Simulation summary

[r2SCAN] La₃IrGa (No. 12), iridium-193 Mössbauer spectra: isomer shift against Ir metal (Ir) = 2.95 mm/s
[r2SCAN] Mn₃IrSi (No. 198), iridium-193 Mössbauer spectra: isomer shift against Ir metal (Ir) = 0.74 mm/s